Calculated properties

With r2SCAN meta-GGA, we obtain for Ta3S2 in Aem2 (remark: metallic, and in good metals electrons carry most of the heat) a K/μ of 1.69, a longitudinal elastic wave velocity (v_l) of 4.57 km/s, a transverse sound velocity of 2.63 km/s, a mean acoustic wave velocity of 2.92 km/s, a T_Debye of 330 K and a minimum lattice thermal conductivity of 0.79 W/(m·K).

With r2SCAN meta-GGA, we obtain for Pr(HF)(BF4)2F in P2_1/m a conduction-band effective mass along b of 1.6 m₀, a m_e* (3° from [101]) of 9.0 m₀ and a m_e* (16° from [10−1]) of 22 m₀.

With r2SCAN meta-GGA, we obtain for ordered Hf0.5Zr0.5O2 in I4_1/a a mean Hf Bader volume of 9.8 Å3, a mean Zr Bader volume of 9.8 Å3 and a mean O Bader volume of 11.9 Å3.

Calculations on RhIr2Pd in R-3m with r2SCAN meta-GGA yield a NN Rh–Ir separation of 2.67 Å and a first-neighbor distance r(Pd–Pd) of 2.72 Å.

With r2SCAN+rVV10, we obtain for Fe3Te2Se in Cmm2 a mean Fe Bader volume of 13.6 Å3, a mean Te Bader volume of 35.8 Å3 and a mean Se Bader volume of 29.7 Å3.

With r2SCAN meta-GGA, we obtain for V5As4 in I4/m an average volume per atom of 15.5 Å³/atom.

Calculations on 193Ir Mössbauer spectroscopy of Sc3IrZn in Cmcm with r2SCAN meta-GGA yield a δ(Ir) relative to metallic Ir of 2.03 mm/s.

With r2SCAN+U+rVV10, we obtain for KNiScCl6 in P312 an absolute value of the nuclear quadrupole coupling constant of nickel of 0.373 MHz, a highest ν_NQR(Ni) of 0.186 MHz, a V_zz(Sc) of 0.35 ×10²¹ V/m², a quadrupole asymmetry parameter for scandium of 0.00, an absolute value of the nuclear quadrupole coupling constant of scandium of 1.87 MHz and a highest ν_NQR(Sc) of 0.400 MHz.